Calculated properties

## an O vacancy with added Cl near the interface of monoclinic HfO2(001) on amorphous SiO2, 0.2 Å into the monoclinic HfO2 from interface 1
r²SCAN results
remark: one site in one model; the defect moves or rebonds away from this site; includes a wider rearrangement of the stack; its depth differs with its charge; not checked against measurements
passivation reaction energy (negative if exothermic) exchanging atoms with Cl2 molecules (Fermi level at mid-gap of monoclinic HfO2): -1.06 eV
passivation reaction energy (negative if exothermic) from HCl, releasing 1/2 H2 (Fermi level at mid-gap of monoclinic HfO2): -0.09 eV

## a Si dangling bond (backed by two Si and one O) with added Cl near the interface of HfO2/SiO2 on Si(001), 0.5 Å into the Si from interface 4, the lower (001) face of Si against SiO2
HISS results
remark: one site in one model; the site was built around H, so may be tight; a lower structure may be missing; not checked against measurements
defect passivation energy with chemical potentials set by Cl2 molecules (Fermi energy at Si midgap, negative if exothermic): -3.19 eV
passivation reaction energy ΔE_r (products minus reactants, HCl source, 1/2 H2 by-product, E_F at mid-gap of Si): -2.17 eV